DFT results

DD-PBE0 on HSE06 geometries run on diamond-cubic Ge in Fd-3m, Au on Ge's site, at the measured lattice, charge 0, spin 1/2, about Cs symmetry, nucleus: Ge with 4 Ge at 2.44 to 2.45 Å, 2.44 Å from the atom with the most spin, mean of 2 alike (remark: sensitive to the k-mesh) finished: Voronoi atomic spin population ρ = 0.038 electrons
HSE06 run on 3C-SiC in F-43m, Ni on Si's site, 3C polytype, charge -1, spin 3/2, about Td symmetry, nucleus: Si with 4 C at 1.85 to 1.90 Å, 3.07 Å from the atom with the most spin, mean of 12 alike finished: Voronoi atomic spin population ρ = 0.014 electrons, integrated d spin density inside the atomic PAW sphere = 0.007 electrons